{"formula": "V₅W₃Pd₄", "sg": "I4mm", "case": "I4mm order with 67% unlike pairs", "xc": "PBEsol", "electronic density of states near the Fermi level (within about 0.4 eV) [states/eV per atom]": 0.811, "energy per atom referenced to the I4mm-ordered phase with 50% unlike pairs [meV per atom]": -37.77}
{"formula": "Zr₇W₆O₃₀", "sg": "P3", "case": "on the lattice of Ti7W6O30", "xc": "PBEsol", "electronic density of states near the Fermi level (within about 0.4 eV) [states/eV per atom]": 0.245}